{"formula": "ZrO2(-111) (monoclinic, clean surface)", "case": "surface Zr atom (bonded to 6 O and H; 1.1 Å below the adsorbate-free surface's top heavy atom) beside intact adsorbed SiH3(NiPr2), at a coverage of 0.75/nm²", "xc": "PBEsol ΔSCF on r2SCAN+rVV10 geometries", "remark": "its lab check passed, but had no case like this; its calibration, in a metal, may not carry over; less sure for a transition metal in a compound", "core-level Zr 3d5/2 binding energy (from the vacuum level of the adsorbate-free surface, calibrated to one measured line) [eV]": 186.41}